In experiments on Mn11Ge8 (Pnma), the saturation moment per atom is 0.029 μB (Mn11Cr8 type, ferromagnetic state above 150 K). We ran r²SCAN on Mn11Ge8 (Pnma) and found that its net moment is 1.72 μB per atom.

We ran r2SCANh on Cu16Cd7PdO32 (I-4) and found that its net moment is 0.00 μB per atom.

When RbBa23Sr8O32 (P4/mmm) is calculated with r²SCAN (remark: the magnetic order is undecided), the net moment is 0.01 μB per atom.

We ran r²SCAN on Cd31RuO16Te16 (C2) (remark: the magnetic order is undecided) and found that its net moment is 0.00 μB per atom.

When TaNb3Se2 (C2/m) is calculated with r2SCAN+rVV10, the net moment is 0.00 μB per atom.

When Th2(CN2)N2 (P-3m1) is calculated with r²SCAN, the net moment is 0.00 μB per atom.

When In2V2O7 (C2/m) is calculated with r2SCAN+rVV10, the net moment is 0.00 μB per atom.

When Sb2N5F11 (C2/c) is calculated with r2SCAN+rVV10, the net moment is 0.00 μB per atom.